First-principles data

We ran HISS on substitutional C on the O site near the a-SiO$_2$/a-InGaZnO$_4$ interface, model 2 (d$_{int}$ = 1.7 Å (in a-SiO$_2$, from interface #1)) (remark: one site in one model; includes a wider rearrangement of the stack; an unsure charge correction; the same calculation in HSE06 missed its lab check) and found that its trap energy E$_T$ − E$_V$ for the +4/+1 transition, with respect to the a-InGaZnO$_4$ valence band is 2.42 eV.